formula & case & functional & remark & relative enthalpy at 298 K (vs. separated reactants) [kJ/mol] \\
\hline
reactant complex of the gas-phase ligand exchange MoO2I2 + SiH3N(CH3)2 → MoO2(N(CH3)2)I + SiH3I & singlet & r²SCAN-D4//ωB97X-D3(BJ) & not checked against measurements & -37.0 \\
reaction intermediate of Rh(CH$_{2}$CHCH$_{2}$)$_{3}$ + Al(CH$_{3}$)$_{2}$Cl → Rh(CH$_{2}$CHCH$_{2}$)$_{2}$Cl + Al(CH$_{2}$CHCH$_{2}$)(CH$_{3}$)$_{2}$ (ligand exchange, gas phase) & singlet, with both the old and the new bonds & PBE0-D3(BJ)//ωB97X-D3(BJ) & not checked against measurements & -45.8 \\
initial complex of MoOCl$_{3}$ with AlI$_{3}$ on the gas-phase ligand-exchange pathway to MoOCl$_{2}$I + AlClI$_{2}$ & doublet & ωB97M-V//ωB97X-D3(BJ) & not checked against measurements & -93.2 \\
the product complex of the gas-phase ligand exchange PtCl2(CO)2 + Al(CH3)3 → Pt(CH3)Cl(CO)2 + Al(CH3)2Cl & singlet & PBE0-D3(BJ)//ωB97X-D3(BJ) & not checked against measurements & -179.6 \\
the product complex of the gas-phase protolysis MoF5 + HCl → MoClF4 + HF & doublet & PW6B95-D3(BJ)//ωB97X-D3(BJ) & not checked against measurements & -27.6 \\
reactant complex of the gas-phase abstraction Rh(Me-amd)(CO)2 + OH → Rh(CH3NC(CH2)NCH3)(CO)2 + H2O & doublet; Me-amd: N,N'-dimethylacetamidinate & PBE0-D3(BJ)//ωB97X-D3(BJ) & not checked against measurements & -103.2 \\
product adduct in the gas-phase ligand-exchange reaction of HfF$_{4}$ with AlH$_{3}$ to give HfHF$_{3}$ and AlH$_{2}$F & singlet & r²SCAN-D4//ωB97X-D3(BJ) & not checked against measurements & -118.0 \\
reactant complex of the gas-phase abstraction Mo(PhEt)2 + H → Mo(cyclo[C(CHCH3)CHCHCHCHCH])(PhEt) + H2 & doublet; PhEt: ethylbenzene & PBE0-D3(BJ)//ωB97X-D3(BJ) & not checked against measurements & -2.0 \\
the product complex of the gas-phase ligand exchange ZrF4 + Al(C2H5)3 → Zr(C2H5)F3 + Al(C2H5)2F & singlet & PW6B95-D3(BJ)//ωB97X-D3(BJ) & not checked against measurements & -139.9 \\
reactant complex of the gas-phase protolysis MoO2Cl2 + (CH3)2NNH2 → MoO2(CH3N(CH3)NH)Cl + HCl & singlet & r²SCAN-D4//ωB97X-D3(BJ) & not checked against measurements & -87.8 \\
reactant complex of the gas-phase ligand exchange Rh(Me-amd)(CO)2 + BH3 → RhH(CO)2 + BH2N(C(CH3)(NCH3))(CH3) & singlet; Me-amd: N,N'-dimethylacetamidinate & r²SCAN-D4//ωB97X-D3(BJ) & not checked against measurements & -115.6 \\
the reactant complex of the gas-phase abstraction Ir(MeCp)(cod) + OH → Ir(cyclo[C(CH2)CHCHCHCH])(cod) + H2O & doublet; cod: 1,5-cyclooctadiene & ωB97M-V//ωB97X-D3(BJ) & not checked against measurements & -57.6 \\
reactant complex of the gas-phase reaction Hf(MeCp)2(CH3)2 + HOSiH2OSiH2OH → Hf(OSiH2OSiH2OH)(MeCp)(CH3)2 + MeCpH & singlet; second reactant: a molecular model of a pair of neighbouring silanols; surface modeled: silica; MeCpH: 1-methylcyclopentadiene & PBE0-D3(BJ)//ωB97X-D3(BJ) & not checked against measurements & -33.6 \\
the product complex of the gas-phase ligand exchange Ni(CH2CHCH2)Cp + SiH2Cl2 → NiCpCl + SiH2ClCH2CHCH2 & singlet & PBE0-D3(BJ)//ωB97X-D3(BJ) & not checked against measurements & -23.6 \\
reactant complex of the gas-phase oxygen transfer PtCl2(CO) + N2O → PtOCl2(CO) + N2 & singlet & r²SCAN-D4//ωB97X-D3(BJ) & not checked against measurements; strong spin-orbit coupling is left out & -54.7 \\
reactant complex of the gas-phase abstraction Pt(CH3)2(cod) + OH → Pt(CH2)(CH3)(cod) + H2O & doublet; cod: 1,5-cyclooctadiene & ωB97M-V//ωB97X-D3(BJ) & not checked against measurements & -89.1 \\